DFT results

CsPbInCl₆ in P312, +1.5% biaxial strain parallel to (0001), zero out-of-plane strain
functional: HSE06
calculated bandgap: 4.7 eV

Y3O2 in R-3m
functional: MACE-MPA-0 (machine-learned potential)
arithmetic mean of the Voigt and Reuss shear moduli: 50.32 GPa
isotropic Young's modulus in the Voigt–Reuss–Hill (VRH) scheme: 126.5 GPa
C11: 153.7 GPa
C12: 56.11 GPa
C13: 47.77 GPa
C33: 167.8 GPa

Sc₂Se in P6₃mc, in the Sc₂S lattice
functional: r2SCAN
N(E) within ~0.2 eV of EF: 0.906 states/eV per atom

C₁₀H₆Se₂ in P-1, +1% equibiaxial strain in (001)
functional: HSEsol
calculated bandgap: 3.1 eV

InAlWO₆ in P-31c
functional: r2SCAN
calculated bandgap: 3.0 eV

Mg₂Y₃ in P4/mmm, under 6 GPa
functional: LDA
N(E) within ~0.2 eV of EF: 1.209 states/eV per atom

In₄Ga₃As₆Sb in R3m
functional: SevenNet-l3i5 (machine-learned potential)
E_form: -0.2 eV per atom

Na2Ba2UO2S4 in P-1
functional: HSE06
unit cell dimension a: 6.367 Å
unit-cell edge length b: 6.794 Å
c-axis lattice parameter: 6.820 Å
ρ: 4.624 g/cc
mean distance to the closest neighbouring atom: 2.443 Å
shortest center-to-vertex distance in the O coordination polyhedron: 1.851 Å

PtSe₂ in P6₃/mmc
functional: vdW-DF2
remark: doubtful: it includes the strain energy of another functional's geometry
E_form: 0.2 eV per atom

NpRh₂Ge₂ in I4/mmm, +1.5% [001] uniaxial strain
functional: MACE-MPA-0 (machine-learned potential)
E_strain: 1.608 meV per atom
longitudinal stress in uniaxial tension (+) or compression (−): 1.915 GPa

C₄H₉NO₄Se in Pc, under 4.5 GPa
functional: B3PW91
calculated bandgap: 5.2 eV

VPd₂Au in R-3m
functional: PBEsol
N(E) within ~0.2 eV of EF: 0.881 states/eV per atom
Fermi-surface average of vF: 4.186 10⁵ m/s
energy per atom referenced to the P4/mmm structure: 67.75 meV per atom